- bare Ru(0001) surface relative to amorphous TiO2 with 4.1 OH nm⁻², initial uptake of bis(ethylcyclopentadienyl)ruthenium after the inhibitor 3-hexyne (100 Pa; a full layer wherever it stays), precursor partial pressure 10 Pa: transition-state theory on optB88-vdW//r2SCAN+rVV10 (no better than guessing on published processes) (remark: r2SCAN+rVV10 missed its lab check on sticking probabilities; first steps on ideal surfaces, not a film's selectivity; one patch of a glass that a learned potential made; this approach missed its lab check on selectivity; uptake on Ru(0001) is rough; uptake on TiO2 is rough) log10(R_Ru(0001)/R_TiO2) for uptake at 250 °C -5.6, log10(R_Ru(0001)/R_TiO2) for uptake at 350 °C -5.5